transition-state theory on PBE0-D3(BJ) run on the gas-phase reaction SiH3(NsBu2) + NH3 → SiH2(NH2)(NsBu2) + H2 (remark: not checked against measurements; the barrier from the reactants' complex may be much higher) finished: log10(k′/s⁻¹), with k′ the pseudo-first-order rate constant at 100 Pa co-reactant and 200 °C = -13.7, log10(k′/s⁻¹), with k′ the pseudo-first-order rate constant at 100 Pa co-reactant and 300 °C = -11.0, log10(k′/s⁻¹), with k′ the pseudo-first-order rate constant at 100 Pa co-reactant and 400 °C = -9.1
HSE06 on r2SCAN geometries run on silica, primary knock-on oxygen atom, α-quartz structure, bonded to 2 Si, 180-atom cell at 0 K, kicked along [-0.37 -0.63 1 -0.83], 23° from pointing at a bonded neighbour, on a line that passes 0.6 Å from the Si atom 1.5 Å ahead, one trajectory after a recoil of 35.7 eV (remark: not checked against measurements) finished: stored defect energy after relaxation = 5.41 eV
harmonic transition-state theory on rev-vdW-DF2 run on the reaction Mo((CH3)3CN)2(N(CH3)2)2* + H* → Mo((CH3)3CN)2(N(CH3)2)* + HN(CH3)2* on Mo(110) precovered with 9.1 H per nm², 1.75 nm² cell (remark: this method missed its lab check on clean surfaces' barriers; the barrier may be too low, as DFT didn't follow the whole path; DFT didn't follow the whole path; may be too fast, as any rise to the separated fragments isn't counted) finished: log10 of the site-normalized forward rate constant in s⁻¹ at unit coverages, 200 °C = -1.4, log10 of the site-normalized forward rate constant in s⁻¹ at unit coverages, 300 °C = 1.3, log10 of the site-normalized forward rate constant in s⁻¹ at unit coverages, 400 °C = 3.1
binary-encounter-Bethe (BEB) theory on Hartree-Fock orbitals with an ωB97M-V threshold run on gaseous AlMe3(AsH3), name: (arsine)trimethylaluminium (remark: not checked against measurements) finished: total electron impact ionisation cross-section at 10 eV = 0.268 Å², total electron impact ionisation cross-section at 12 eV = 1.13 Å², total electron impact ionisation cross-section at 15 eV = 2.96 Å², total electron impact ionisation cross-section at 20 eV = 7.52 Å², total electron impact ionisation cross-section at 30 eV = 13.3 Å², total electron impact ionisation cross-section at 50 eV = 17.3 Å²